Simulation summary

Compound & Symmetry & Case & Functional & Remark & Smallest-magnitude principal value of the ⁹¹Zr hyperfine tensor [MHz] & ⁹¹Zr principal hyperfine coupling constant of intermediate magnitude [MHz] & Zirconium-91 principal hyperfine coupling (largest in magnitude) [MHz] \\
\hline
monoclinic zirconium oxide & No. 14 & fluorine-for-oxygen substitution (FO), charge 0, spin 1/2, on the O site with 3 Zr at a mean 2.09 Å, about C1 symmetry, nucleus: Zr with 6 O at 2.09 to 2.29 Å and 1 F at 2.22 Å, with the most spin & HSE06 hybrid DFT & hardly checked against measurements for such a metal; much of the isotropic part may be the PAW potential's error; the isotropic part is numerically unsure by about 3 MHz; the orbital term is left out, and may be large; the isotropic part lacks core polarization & 35.7 & 62.0 & 74.8 \\